DFT results

According to r2SCAN+rVV10, interstitial H near the interface of amorphous HfO2 on monolayer WSe2 (6.7 Å into the amorphous HfO2 from interface 2, bonded to 1 O at charge +1, bonded to 2 Hf at charge -1) (remark: one site in one model; the same calculation in HSE06 missed its lab check) has a +1/-1 transition energy above the valence-band top of single-layer WSe2 of 1.13 eV.